[r²SCAN+U] Ruddlesden-Popper Fe₂Sr₃O₇: mean atoms-in-molecules (AIM) basin volume for Sr = 15.7 Å3, mean atoms-in-molecules (AIM) basin volume for Fe = 6.7 Å3, mean atoms-in-molecules (AIM) basin volume for O = 12.7 Å3
[r²SCAN+rVV10] TaSb (tantalum antimonide) (P4/nmm, tetragonal): mean atoms-in-molecules (AIM) basin volume for Ta = 16.9 Å3, mean atoms-in-molecules (AIM) basin volume for Sb = 24.2 Å3